Simulation summary

Compound, Case, Functional, Remark, Contribution of the assigned motion to the band [%]
"hydroxylated α-cristobalite SiO₂(101) (single silanols, 4.9 OH/nm²)", "band of the bend of OH bonded to Hf and Zr (the higher in wavenumber of 2 such; one mode per cell) at the reacting site after the step Hf-O-H* + Zr(NMe2)4 → Hf-O-Zr(NMe2)3* + HNMe2 (earlier: HfCl4 binds at O-H and loses Cl as HCl, then H2O replaces the grafted group's Cl with OH, releasing HCl (three times)), 1.6 nm² supercell", r2SCAN+rVV10, the product may have lower forms, 73
clean Mo(110), "band of the in-plane vibration of H bonded to three Mo (mixed with the up-and-down vibration of H bonded to three Mo; the higher in wavenumber of 2 such; one mode per cell) at the reacting site after the step H2O → OH* + H* (H2O dissociates at a bond to H), 1.1 nm² supercell", r2SCAN+rVV10, the product may have lower forms, 60